DFT results

HSE06+D3(BJ) run on Al2Sn4O11 [P-1, triclinic] finished: computed band gap = 3.9 eV
DFT (PBEsol) run on LuSeF [P4/nmm] finished: computed band gap = 0.9 eV
HISS run on HfV2S4Se2 [P-3m1, trigonal], on the lattice of HfZr2S4Se2 finished: computed band gap = 0.0 eV
HISS run on Ba3GaN3 [P63/m] finished: computed band gap = 1.5 eV
PBE0 run on Cd3Ga3As3SeS2 [Cm] finished: computed band gap = 1.9 eV
HISS run on NiC2N2SeS [Cm, monoclinic], +3% uniaxial strain along [010], other dimensions held finished: computed band gap = 3.2 eV
DFT-LDA run on PbGa2S2Se2 [Cccm, orthorhombic] finished: computed band gap = 1.9 eV
HSE06+D3(BJ) run on Ti3Se5S [P31m] finished: computed band gap = 0.0 eV
hybrid DFT (HSE06) run on NbRh2 [P63/mmc, hexagonal] finished: computed band gap = 0.0 eV
optB86b-vdW run on Sr4SnTe5 [I4/mmm, tetragonal] finished: computed band gap = 0.9 eV
rVV10 run on Ga3AlP2N2 [Pmm2] finished: computed band gap = 0.0 eV
SCAN run on YLuNi2Sb2 [P-4m2, tetragonal], 1 + 1 superlattice finished: computed band gap = 0.3 eV
DFT (r2SCAN) run on NaCa2CsCl6 [R3, rhombohedral] finished: computed band gap = 5.9 eV
r²SCAN+D3(BJ) run on InGa7Se6S2 [P3m1, trigonal], at 1 GPa finished: computed band gap = 1.4 eV
WC run on Y2ZnIn [P4/mmm, tetragonal], +2.4% uniaxial strain along [001] finished: computed band gap = 0.0 eV
HISS run on YAgTiS4 [Imma, orthorhombic], on the lattice of YAgHfS4 finished: computed band gap = 1.4 eV
sX-LDA run on Au2Si [Cmc21] finished: computed band gap = 0.0 eV
hybrid DFT (HSE06) run on ScGa2AlO6 [C2/m] finished: computed band gap = 3.6 eV
hybrid DFT (HSE06) run on Al3PSb2 [I-4m2], +1% biaxial strain in the (110) plane finished: computed band gap = 1.4 eV
DFT-LDA run on PdTeSe [P21/c] finished: computed band gap = 0.0 eV
hybrid DFT (HSE06) run on Mg2Zn3STe4 [R3m, rhombohedral], +0.5% biaxial strain in the (11-20) plane finished: computed band gap = 2.1 eV
r²SCAN+SOC run on Mg2ScPd3 [P4/mmm, tetragonal], -1.5% uniaxial strain along [110] finished: computed band gap = 0.0 eV
DFT-LDA run on CuBrCl [P21/m, monoclinic], on the lattice of AgBrCl (remark: doubtful: it relaxed to a cell whose proportions differ from the given one's by over 8%) finished: computed band gap = 0.0 eV
hybrid DFT (HSE06) run on Na2HgSiSeTe3 [Cm] finished: computed band gap = 1.0 eV